reaction ReO2F2(g) + e⁻ → ReOF2⁺(g) + O⁻(g) + e⁻ / B2GP-PLYP-D3(BJ)//ωB97X-D3(BJ) (remark: not checked against measurements; a ground state's spin is unsure) / thermodynamic threshold energy at 0 K 14.16 eV
cleavage of the MoO–OH bond in gas-phase MoO(OH) / CCSD(T)//ωB97X-D3(BJ) (remark: not checked against measurements; some of this molecule's thresholds have a large triples correction) / bond dissociation energy at 0 K 5.03 eV
triclinic Ge4Se3S (space group P-1), La_Ge defect, ordered alloy, 2i site coordinated by 1 S and 2 Se, average bond length 2.53 Å, elemental reservoirs / r2SCAN+rVV10 with HSE06 band edges (remark: not converged with the cell's size; not checked against measurements) / E_form (EF at midgap) -4.37 eV / ground-state defect charge for EF − EV = Eg/2 1 e
gaseous RuMeCl3, name: trichloro(methyl)ruthenium / ωB97M-V//ωB97X-D3(BJ) (remark: a ground state's spin is unsure) / relative electronic energy of the triplet (singlet = 0) 0.10 eV / electronic spin-state splitting (quintet minus singlet) 0.49 eV
β-Si3N4, Ti_i defect, charge 0, spin 1, about Ci symmetry, nucleus: Si with 4 N at 1.72 to 1.75 Å, 2.8 Å from the atom with the most spin, mean of 2 alike / DD-PBE0 on HSE06 geometries (remark: this charge is never the stable one) / spin-up minus spin-down electron count in the atom's Voronoi cell 0.027 electrons
isolated neutral H–Cl atom pair, lowest-energy electronic solution found, vs. two non-interacting atoms / scalar-relativistic PBE0 (remark: not checked against measurements) / E_int at R = 0.6 Å 31.27 eV / E_int at R = 0.7 Å 15.03 eV / E_int at R = 0.8 Å 5.737 eV / E_int at R = 0.9 Å 0.489 eV / E_int at R = 1 Å -2.376 eV / E_int at R = 1.1 Å -3.826 eV
single Cu adatom on a pseudomorphic Cu monolayer on Ta(110) / DFT-PBEsol (remark: not checked against measurements; the adatom is metastable, as it's lower once it enters or rearranges the surface; the adatom is partly embedded, or the surface buckles under it; the added element's arrangement is assumed) / hopping barrier along the easiest diffusion direction 0.109 eV / surface exchange barrier 0.071 eV
amorphous AlF3, reaction Al* + 3 F* + H(Me2amd)(g) → Al vacancy + AlF2(Me2amd)(g) + HF(g) (Me2amd = N,N'-dimethylacetamidinate) at a top Al atom (originally bonded to 5 F), 1.39 nm² cell / r2SCAN+rVV10 (remark: this method missed its lab check on which materials etch; one site of one small amorphous model) / energy change of the overall reaction per etched atom 3.98 eV
isobutene adsorbed on α-cristobalite SiO2(101) with 4.9 single silanols per nm², coverage 0.61 per nm², intact / r2SCAN+rVV10 / deformation energy of the substrate 0.07 eV / energy cost of distorting the adsorbate from its free geometry to its adsorbed geometry 0.00 eV / interaction term of the adsorption energy, with adsorbate and surface in their deformed geometries -0.60 eV / ΔEc,nl on adsorption (nonlocal dispersion term) -0.22 eV
clean (111) facet of Cu2O, ordered monolayer of the sulfonic acid C4H10O3S (R-SO3H → RSO3* + H*, R = butyl, H* on a surface anion), packing density 3.23 molecules/nm², 1 per supercell / r2SCAN+rVV10 on rev-vdW-DF2 geometries (remark: this kind of calculation missed its lab check; such changes were mostly too negative; a non-stoichiometric surface may be more stable; includes a rearrangement of the surface) / vacuum level shift ΔE_vac on coating, excluding band bending -0.85 eV
a-SiO2 between two Mo(110) contacts (1.8 extra O/nm²), Si atom (bonded to 4 O at 1.61 to 1.68 Å; 4.5 Å into the amorphous SiO2 from the electrode's outer plane) in a stack / PBEsol ΔSCF on r2SCAN geometries (remark: atoms' shifts narrowly missed their lab check; one small model of the interface; the stack has a lower, rebuilt form; the oxide's binding energies are probably too high) / binding energy of the silicon 2p core level from the Fermi energy, calibrated using one experimental line 103.45 eV
HfO2, PKA on the O sublattice, monoclinic baddeleyite structure, axes a < b < c, β = 99°, bonded to 4 Hf, 192-atom cell at 0 K, kicked along [0.99 -1 -0.94], 71° from pointing at a bonded neighbour, on a line that passes 0.1 Å from the O atom 3.6 Å ahead, one trajectory after a recoil of 14.3 eV / DFT-r2SCAN (remark: not checked against measurements) / stored defect energy after relaxation 5.01 eV